Computed values

AlPt2 (Pnma) by GGA-PBEsol → volume 14.4 A^3/atom
Ca4N2BrI (R-3m) by PET-MAD-S 1.6 (machine-learned potential) → volume 21.6 A^3/atom
MoZrGe (Pnma) by PET-OMat-S (machine-learned potential) → volume 17.6 A^3/atom
Au5Ag4Ge (P4/mmm) by r²SCAN → volume 17.5 A^3/atom